{"compound": "Mn3N2", "space_group": "R-3c", "method": "PET-OMat-S (machine-learned potential)", "bulk elastic modulus [GPa]": 155}
{"compound": "InGa3S4", "space_group": "Cm", "method": "r2SCAN+D3(BJ)", "bulk elastic modulus [GPa]": 38}